Calculated properties

Al3InN4 (P-43m), neutral Al-on-In antisite, 32-atom cell, from the pure elements
functional: MACE-MPA-0+D3(BJ) (machine-learned potential)
defect formation energy: -3.24 eV